First-principles data

ordered In0.5Ga0.25Al0.25P0.75As0.25 (Cm) by DFT-r2SCAN (remark: doubtful: it includes the strain energy of another functional's geometry) => enthalpy of mixing ΔH_mix from the R3m end members Ga3AlP3As and In3AlP3As 23.68 meV atom⁻¹